DFT results

At the PBEsol + Landauer transport level, substitutional Ta on the Al sublattice at the Σ11 (113)[11̄0] symmetric tilt boundary in L12 Al₃Sc (1.81 at/nm² of solute) (remark: the same calculation in r2SCAN missed its lab check on pure metals' clean boundaries; may not be converged) shows a solute-induced increase in specific grain boundary resistance of 0.020 fΩ m², a RA product of 1.73 fΩ m², a mean probability of electron backscattering at the interface of 49.9 % and a Landauer conductance per unit area of 0.2881 ×10¹⁵ S/m².
At the r2SCAN with HSE06 band edges level, N at the O position in B-Nb₂O₅ (space group C2/c) (at the 8f Wyckoff position with 2 Nb nearest neighbors averaging 1.94 Å, under the most favorable growth conditions for the defect, Δμ_N = -1.03 eV and Δμ_O = -3.19 eV with respect to the pure elements) (remark: not checked against measurements) shows an energy of formation for net charge +5 with the electron chemical potential at the VBM of -7.91 eV, an energy of formation for net charge +4 with the electron chemical potential at the VBM of -5.68 eV, an energy of formation for net charge +2 with the electron chemical potential at the VBM of -1.73 eV, an energy of formation for net charge 0 with the electron chemical potential at the VBM of 2.86 eV and an energy of formation for net charge -1 with the electron chemical potential at the VBM of 4.66 eV.
According to r2SCAN + harmonic transition-state theory, diffusion of interstitial Br in Mo3 Si1 (space group Pm3̄n) (exposed to Br₂ at 1 bar, extrapolated from infinite dilution, ignoring compound formation) (remark: not checked against measurements; the small cell strains the interstitial, raising its energy; the small cell strains the saddle, raising its energy) has a log₁₀ of the permeability Φ (atoms m⁻¹ s⁻¹) at 100 °C of -121.4, a log₁₀ of the permeability Φ (atoms m⁻¹ s⁻¹) at 400 °C of -59.7 and a log₁₀ of the permeability Φ (atoms m⁻¹ s⁻¹) at 800 °C of -31.1.
According to detailed balance with unit sticking on RPBE//rev-vdW-DF2, CH₃I on the (111) surface of platinum (remark: the same calculation in rev-vdW-DF2 missed its lab check on binding energies) has a log10 of the rate constant for desorption in s⁻¹ at 200 °C of 13.3, a log10 of the rate constant for desorption in s⁻¹ at 300 °C of 13.6 and a log10 of the rate constant for desorption in s⁻¹ at 400 °C of 13.7.